1. BaNi2AsSb (space group I4mm), +4.5% uniaxial strain along [001]: DFT (PBE) calculated band gap 0.00 eV
2. Br6HgSn, free-standing 2D crystal: hybrid DFT (HSE06) calculated band gap 2.90 eV
3. trigonal C2PtRb2 (space group No. 164): hybrid DFT (HSE06) calculated band gap 1.78 eV
4. double perovskite Ba2FeMoO6, uniaxial [111] strain of +0.75%: DFT (PBEsol) calculated band gap 0.00 eV